| compound | symmetry | case | theory | remark | result |
|---|---|---|---|---|---|
| Ba3Sc2ZrSO8 | C2/m | - | r2SCAN meta-GGA | - | ΔHf -3.08 eV atom⁻¹ |
| Tl3CuSb2Te2 | #115 | - | SOGGA | - | average volume per atom 33.1 A^3/atom |
| potassium calcium triiodide (KCaI3) | #148 | - | DFT-LDA | - | electron effective mass m* 0.31 mₑ |
| AgCu2Ga | P4/mmm | - | r2SCAN meta-GGA | - | ΔHf 0.01 eV atom⁻¹ |
| Al2GaBP4 | #25 | - | r2SCAN meta-GGA | - | a 3.676 Å; unit cell dimension b 7.411 Å; c lattice constant 5.307 Å; density 2.968 g/cm3; mean NN distance 2.184 Å |
| InGa3AlSb5 | R3m | - | PET-OMat-S (machine-learned potential) | - | lowest zone-center optical phonon frequency (negative if imaginary) 28.73 cm-1 |
| Al2Ag2Mg | #12 | +3.6% biaxial strain in the (001) plane | TASK | - | N(E) within ~0.2 eV of EF 0.210 states/eV per atom |
| Ir7Ti | #225 | -1% biaxial strain in the (001) plane | r2SCAN meta-GGA | - | N(E) within ~0.2 eV of EF 0.568 states/eV per atom; elastic strain energy 5.727 meV atom⁻¹; mean in-plane normal stress in the tension-positive convention -6.602 GPa |
| Ga2CuPdCa | #119 | - | GGA-PBEsol | - | average volume per atom 18.0 A^3/atom |
| RbMgCl3 | Pm-3m | -0.5% biaxial strain in the (110) plane | WC | without LO-TO splitting | maximum zone-center phonon frequency (no LO-TO splitting) 301 cm-1 |
| Mg2CdZnTe4 | P-4m2 | - | GGA-PBEsol | - | average volume per atom 32.2 A^3/atom |
| Al2NP | #26 | - | SCAN | doubtful: it includes the strain energy of another functional's geometry | ΔHf -1.02 eV atom⁻¹ |
| K4SeS3 | P3m1 | - | GGA-PBEsol | - | static dielectric constant 7.0 |
| Ga4Cu2Fe | #139 | - | HSE06 hybrid DFT | doubtful: a missing or small moment may come from starting with too little spin, or none | N(E) within ~0.2 eV of EF 0.309 states/eV per atom |
| Sn2PtPdS8 | #2 | +3.6% biaxial strain in the (100) plane, other dimensions held | SCAN | - | calculated bandgap 0.63 eV |
| AlInTiHf | #99 | - | DFT-LDA | - | N(E) within ~0.2 eV of EF 0.852 states/eV per atom; average Fermi velocity 3.161 10⁵ m/s |
| GaBAs2 | #156 | +2.4% biaxial strain in the (0001) plane | r2SCAN meta-GGA | - | a 3.765 Å; c lattice constant 6.146 Å; density 5.071 g/cm3; mean NN distance 2.206 Å; shortest center-to-vertex distance in the B coordination polyhedron 2.091 Å; longest B–X distance (X = first-shell neighbor) 2.271 Å |
| Ga3In3Lu2N8 | #156 | on the lattice of Sc2In3Ga3N8 | HSE06 hybrid DFT | - | calculated bandgap 1.79 eV |
| CoTiSi | #189 | - | PET-MAD-S 1.6 (machine-learned potential) | - | average volume per atom 12.7 A^3/atom |
| SnHg4Ge3S4 | #156 | - | GGA-PBEsol | without LO-TO splitting | maximum zone-center phonon frequency (no LO-TO splitting) 232 cm-1 |
| SnAgF6 | #2 | +1.5% biaxial strain in the (001) plane | r2SCAN meta-GGA | - | lowest zone-center optical phonon frequency (negative if imaginary) 81.90 cm-1 |
| HgMg2O3 | #15 | - | HSE06 hybrid DFT | doubtful: it includes the strain energy of another functional's geometry | ΔHf -1.77 eV atom⁻¹ |
| ZnPbO2 | #62 | at 8 GPa | PET-OMat-S (machine-learned potential) | - | lowest zone-center optical phonon frequency (negative if imaginary) 23.72 cm-1 |
| W3MnB8 | #69 | - | GGA-PBEsol | not the ground state; doubtful: the cell and its end members may not have kept one structure | ΔE_mix vs. P6/mmm MnB2 and P6/mmm WB2 8.842 meV atom⁻¹ |